monoclinic In2S5 (space group C2/m) by rev-vdW-DF2 => average electron effective mass 0.29 m_e
hexagonal Co3ZrB2 (space group P6/mmm), B-site Ga (GaB), 1/12 substitution by PET-OMat-S (machine-learned potential) => energy of substitution 1.09 eV
orthorhombic Al4Cu2Rh (space group Cmmm), Cu-site Mn (MnCu), 1/8 substitution by HSE06 => density of states within about 0.4 eV of the Fermi energy 0.208 states/eV per atom
rhombohedral Ga3InPAs3 (space group R3m), neutral As antisite on the P site (AsP), 32 atoms per supercell by r2SCAN => average outward breathing displacement of the defect's nearest neighbours 0.053 angstrom, maximum change in position of a host atom 0.067 angstrom
monoclinic GaIn6ScN8 (space group Pm), neutral N vacancy (VN) (site 7 of 8), vs. pure elements, 32 atoms/cell by PBEsol => formation energy E_f 2.15 eV
rhombohedral Cu6PtPdCd2Mg2 (space group R3m) by BEEF-vdW => density of states within about 0.4 eV of the Fermi energy 0.306 states/eV per atom
monoclinic In5Se (space group Cm), (010) face, 5.8 Å thick layer by SOGGA (remark: doubtful: it includes the strain energy of another functional's geometry) => surface energy σ 0.45 J m-2
orthorhombic Na3H2I (space group Immm) by HSE06 => mean atomic volume 20.5 Å³/atom